First-principles data

[r2SCAN+U] Eu-Ni-Cu compound EuNi₄Cu (space group P6/mmm): divalent-to-trivalent valence transition energy = -0.16 eV per ion, divalent-to-trivalent volume collapse = 2.7 %